Simulation summary

Task: estimate the HSE06 result for a (100)-oriented orthorhombic ruthenium diboride surface (film thickness 10.0 Å) (remark: doubtful: it includes the strain energy of another functional's geometry).
Answer: E_surf 2.87 J/m^2

Task: estimate the HSE06 result for a (001) slab of celestine (strontium sulfate) (film thickness 3.4 Å).
Answer: E_surf 0.42 J/m^2

Q: What does EAM (force field) give for the (11-20) surface of TiCu2Al4 [R3m] (5.6 Å film)?
A: The E_surf is 1.25 J/m^2.

Q: What does r2SCAN give for a (010)-oriented Pd₅Pt surface [C2/m] (film thickness 4.1 Å)?
A: The E_surf is 1.82 J/m^2.